Simulation summary

We ran DD-PBE0 on HSE06 geometries on an yttrium substitutional on lanthanum in hexagonal lanthanum oxide (charge -1, spin 1/2, about Cs symmetry, nucleus: La with 7 O at 2.30 to 2.76 Å, 6.74 Å from the atom with the most spin) (remark: hardly checked against measurements for such a metal; the defect's images may have set the spin's place; the orbital term is left out, and may be large; the isotropic part lacks core polarization) and found that its A_iso(¹³⁹La) is 16.9 MHz and its anisotropic ¹³⁹La hyperfine coupling constant b (A∥ = a + 2b) is 0.27 MHz.